Calculated properties

r²SCAN+rVV10 run on V3O8H (P21/m, monoclinic) finished: formation energy = -2.3 eV/atom
r²SCAN run on Cu5Pt5Ba2 (Pmmm, orthorhombic) finished: formation energy = -0.5 eV/atom
r²SCAN run on Sn7Ni5 (I4mm, tetragonal) finished: ε2 at 0.5 eV excluding the intraband (Drude) term = 99, ε2 at 0.75 eV excluding the intraband (Drude) term = 67, ε2 at 1 eV excluding the intraband (Drude) term = 45, ε2 at 1.25 eV excluding the intraband (Drude) term = 30, ε2 at 1.5 eV excluding the intraband (Drude) term = 24, ε2 at 2 eV excluding the intraband (Drude) term = 21
r²SCAN run on YSn4 (Imma) finished: V/N = 27 Å³ per atom
HSE06 run on Sn4(C2O4)(PO4)2 (P21/c) finished: calculated direct gap Eg^dir = 3.29 eV, calculated band gap with SOC = 3.29 eV, calculated minimum vertical band gap in the presence of SOC = 3.29 eV
r²SCAN+rVV10 run on Bi2Ca3O (Cmcm, orthorhombic) finished: mean Bader effective charge QB of Ca = 1.42 e, mean Bader effective charge QB of Bi = -1.38 e, mean Bader effective charge QB of O = -1.51 e
r²SCAN run on Pt6NpB2 (P6/mmm, hexagonal) finished: mean Bader effective charge QB of Np = 1.78 e, mean Bader effective charge QB of Pt = -0.46 e, mean Bader effective charge QB of B = 0.50 e
r²SCAN+rVV10 shifted to the HSE06 gap run on ScBa2Cl7 (P21/c, monoclinic) finished: direct optical absorption onset E_onset at 1 μm⁻¹ = 5.32 eV, calculated absorption threshold measured from the band-gap energy = 0.19 eV, direct optical absorption onset E_onset at 10 μm⁻¹ = 5.67 eV, 589 nm absorption coefficient due to k-conserving transitions = 0.00 per μm, ideal PCE at 0.5 μm absorber thickness (direct transitions only) = 0.0 %
r²SCAN+rVV10 run on PaICl6 (P-1, triclinic) finished: electron effective mass me* at 5° to [1−10] = 2.1 m₀, electron effective mass along a direction 2° from [001] = 28 m₀
r²SCAN+U run on Na2ZnU2(C2O4)6·4H2O (P-1, triclinic) finished: elastic stiffness constant C44 = 18.9 GPa, elastic stiffness constant C55 = 13.0 GPa, elastic stiffness constant C66 = 13.7 GPa, elastic stiffness constant C14 = 0.3 GPa, elastic stiffness constant C15 = -1.9 GPa, elastic stiffness constant C16 = -3.5 GPa
r²SCAN run on Ag4P2S7 (C2/c) finished: elastic stiffness constant C44 = 11.2 GPa, elastic stiffness constant C55 = 11.8 GPa, elastic stiffness constant C66 = 16.9 GPa, elastic stiffness constant C15 = -5.7 GPa, elastic stiffness constant C25 = -6.6 GPa, elastic stiffness constant C35 = -2.7 GPa
r²SCAN run on NbSr2RbO5 (Immm, orthorhombic) finished: E_above_hull = 6 meV atom⁻¹, cohesive energy per atom = 5.68 eV/atom, theoretical density = 4.97 g/cc
r²SCAN+U run on VCaF6 (P-1, triclinic) finished: Pugh ratio (K/G) = 0.57, vl = 3.13 km/s, vt = 2.27 km/s, Debye sound velocity vD = 2.45 km/s, Debye temperature = 295 K, minimum phonon thermal conductivity = 0.70 W/(m·K)
r²SCAN run on Zn6RuSr2 (P-3m1, trigonal) finished: Drude plasma energy ħΩ_p = 3.30 eV, root mean square (RMS) electron velocity on the Fermi surface = 4.03 ×10⁵ m/s, λ × ρ0 = 20.5 ×10⁻¹⁶ Ω m², lowest Drude plasma frequency = 3.18 eV, maximum Drude plasma frequency = 3.36 eV, ρλ along the most favorable axis = 20.1 ×10⁻¹⁶ Ω m²
r²SCAN run on ZrCoAl4 (Pmma) finished: ε2 at 3 eV excluding the intraband (Drude) term = 18, ε2 at 5 eV excluding the intraband (Drude) term = 11
r²SCAN run on LaNi4Pt (Cmmm) finished: D(EF) with spin-orbit interaction = 0.68 per eV per atom, spin-orbit-corrected cohesive energy E_coh = 4.99 eV/atom
r²SCAN run on Sc2Pt2In3Al (Cm) finished: optical dielectric constant (real part, 633 nm) = -1.2, imaginary part of the dielectric function at 633 nm = 20
r²SCAN run on V5WRu2 (I4/mmm) finished: ε2 at 3 eV excluding the intraband (Drude) term = 28, ε2 at 5 eV excluding the intraband (Drude) term = 12
r²SCAN run on Rh2NiCoLa8 (Cmmm, orthorhombic) finished: σ_abs/V for a small spherical nanoparticle in water at λ = 400–700 nm = 19 μm²/μm³, σ_abs/V for a small spherical nanoparticle in water at λ = 700–1350 nm = 4.4 μm²/μm³
r²SCAN run on Cr3Co2KS8 (C2/m, monoclinic) finished: formation energy = -0.9 eV/atom
r²SCAN run on Bi3CuTi2 (P-4m2, tetragonal) finished: average interband ε₂ between 800 and 2500 nm = 29
r²SCAN run on ordered ScHf0.5Zr0.5 (R3m, rhombohedral) finished: Sc 3d partial density of states at the Fermi level per eV per Sc atom = 0.94, Hf 5d partial density of states at the Fermi level per eV per Hf atom = 1.12, Zr 4d partial density of states at the Fermi level per eV per Zr atom = 1.13
r²SCAN run on NbPd2Pt5 (I4/mmm) finished: shear modulus μ = 75.4 GPa, Young's modulus (Y) = 204 GPa, Poisson ratio = 0.36, theoretical density = 17.3 g/cc, bulk modulus B = 237 GPa, A^U = 0.88
r²SCAN run on ZrFe5B2 (Immm) finished: Zr local moment = -0.23 Bohr magnetons, B local moment = -0.18 Bohr magnetons